Au3 Zn1 Zr1 (C2/m) by r²SCAN => avg. Bader charge (Zr) 1.81 e, avg. Bader charge (Au) -0.77 e, avg. Bader charge (Zn) 0.49 e
Au1 La6 N1 Pt2 (P21/c) by r²SCAN => avg. Bader charge (La) 1.25 e, avg. Bader charge (Pt) -2.07 e, avg. Bader charge (Au) -1.54 e, avg. Bader charge (N) -1.84 e
C2H2N4O12 (P21/c) by r2SCAN+rVV10 => avg. Bader charge (C) 0.99 e, avg. Bader charge (H) 0.18 e, avg. Bader charge (N) 0.90 e, avg. Bader charge (O) -0.50 e
La2ScZn3 (P63/mmc) by r²SCAN => avg. Bader charge (La) 0.97 e, avg. Bader charge (Sc) 1.18 e, avg. Bader charge (Zn) -1.04 e
Au1 Pt2 Zn4 (Cmmm) by r²SCAN => avg. Bader charge (Pt) -0.85 e, avg. Bader charge (Au) -0.63 e, avg. Bader charge (Zn) 0.58 e
As1 Mn2 Pd5 (Pbam) by r²SCAN => avg. Bader charge (Mn) 0.95 e, avg. Bader charge (Pd) -0.38 e, avg. Bader charge (As) -0.01 e
La5 Sn2 Te2 (Cmce) by r2SCAN+rVV10 => avg. Bader charge (La) 1.26 e, avg. Bader charge (Sn) -1.67 e, avg. Bader charge (Te) -1.48 e
Li4 Pu1 Se8 Y3 (R-3m) by r²SCAN => avg. Bader charge (Li) 0.91 e, avg. Bader charge (Y) 1.96 e, avg. Bader charge (Pu) 1.72 e, avg. Bader charge (Se) -1.41 e
B6 Co12 La1 (R-3m) by r²SCAN => avg. Bader charge (La) 1.64 e, avg. Bader charge (Co) 0.06 e, avg. Bader charge (B) -0.39 e
In1 Rh1 Sc1 (Pnma) by r²SCAN => avg. Bader charge (Sc) 1.58 e, avg. Bader charge (Rh) -1.57 e, avg. Bader charge (In) 0.00 e
Ba1 Ni1 Sr3 (Pm-3m) by r²SCAN => avg. Bader charge (Ba) 0.36 e, avg. Bader charge (Sr) 0.86 e, avg. Bader charge (Ni) -2.83 e
C17H12BrNO (P-1) by r2SCAN+rVV10 => avg. Bader charge (C) 0.08 e, avg. Bader charge (H) 0.11 e, avg. Bader charge (O) -1.24 e, avg. Bader charge (N) -1.32 e, avg. Bader charge (Br) -0.11 e
Ge4 Mg1 Ni15 (P4/mmm) by r²SCAN => avg. Bader charge (Mg) 1.59 e, avg. Bader charge (Ni) -0.16 e, avg. Bader charge (Ge) 0.22 e
Pd15CuZn4 (P4/mmm) by r²SCAN => avg. Bader charge (Pd) -0.18 e, avg. Bader charge (Cu) 0.32 e, avg. Bader charge (Zn) 0.58 e
Ag2 K2 S4 Si1 (Fddd) by r²SCAN => avg. Bader charge (K) 0.84 e, avg. Bader charge (Ag) 0.35 e, avg. Bader charge (Si) 2.65 e, avg. Bader charge (S) -1.25 e
Rh5Ga3 (Cmmm) by r²SCAN => avg. Bader charge (Rh) -0.40 e, avg. Bader charge (Ga) 0.66 e
C18H32CuN2O8P2 (P-1) by r2SCAN+rVV10 => avg. Bader charge (N) -1.31 e, avg. Bader charge (H) 0.15 e, avg. Bader charge (Cu) 1.25 e, avg. Bader charge (C) 0.05 e, avg. Bader charge (P) 3.60 e, avg. Bader charge (O) -1.44 e
VCoSi (P21/m) by r²SCAN => avg. Bader charge (V) 1.10 e, avg. Bader charge (Co) -0.71 e, avg. Bader charge (Si) -0.39 e
Au2 Ba5 O1 Rh1 (Cmc21) by r²SCAN => avg. Bader charge (Ba) 1.16 e, avg. Bader charge (Rh) -1.64 e, avg. Bader charge (Au) -1.36 e, avg. Bader charge (O) -1.45 e
Ag1 Ba2 Ge3 Pt4 (P-4m2) by r²SCAN => avg. Bader charge (Ba) 1.32 e, avg. Bader charge (Pt) -0.89 e, avg. Bader charge (Ag) 0.00 e, avg. Bader charge (Ge) 0.30 e
MgNiSn4 (I4/mcm) by r²SCAN => avg. Bader charge (Mg) 1.53 e, avg. Bader charge (Ni) -0.50 e, avg. Bader charge (Sn) -0.26 e
C10H14F6N2O4V2 (P-1) by r2SCAN+rVV10 => avg. Bader charge (N) -1.37 e, avg. Bader charge (H) 0.36 e, avg. Bader charge (V) 2.21 e, avg. Bader charge (C) 0.21 e, avg. Bader charge (O) -1.08 e, avg. Bader charge (F) -0.76 e
Ca2NiF6 (P42/mnm) by r2SCAN+U => avg. Bader charge (Ca) 1.68 e, avg. Bader charge (Ni) 1.51 e, avg. Bader charge (F) -0.81 e
Pd1 Ti1 Zn6 (P4/mmm) by r²SCAN => avg. Bader charge (Ti) 1.21 e, avg. Bader charge (Pd) -0.66 e, avg. Bader charge (Zn) -0.09 e
Ag4InF7 (P-1) by r²SCAN => avg. Bader charge (Ag) 0.74 e, avg. Bader charge (In) 2.21 e, avg. Bader charge (F) -0.74 e
La3Pd7Ge2 (I4/mmm) by r²SCAN => avg. Bader charge (La) 1.55 e, avg. Bader charge (Pd) -0.65 e, avg. Bader charge (Ge) -0.06 e
La8 Pd5 Pt1 (I-4) by r²SCAN => avg. Bader charge (La) 1.29 e, avg. Bader charge (Pd) -1.67 e, avg. Bader charge (Pt) -1.98 e
Ca1 Pd1 Y2 (Cmcm) by r²SCAN => avg. Bader charge (Ca) 1.21 e, avg. Bader charge (Y) 0.70 e, avg. Bader charge (Pd) -2.60 e
Ca4 Ni2 Zn3 (C2/m) by r²SCAN => avg. Bader charge (Ca) 1.22 e, avg. Bader charge (Ni) -1.15 e, avg. Bader charge (Zn) -0.86 e
Bi1 Co1 F6 (P-1) by r2SCAN+U => avg. Bader charge (Bi) 2.33 e, avg. Bader charge (Co) 2.02 e, avg. Bader charge (F) -0.72 e
Ga4 Ir3 Pd1 (P4/mmm) by r²SCAN => avg. Bader charge (Ir) -0.93 e, avg. Bader charge (Pd) -0.44 e, avg. Bader charge (Ga) 0.81 e
Co1 F12 O4 S2 Sb2 (P-1) by r2SCAN+U+rVV10 => avg. Bader charge (Co) 1.58 e, avg. Bader charge (Sb) 3.40 e, avg. Bader charge (S) 2.54 e, avg. Bader charge (O) -1.24 e, avg. Bader charge (F) -0.71 e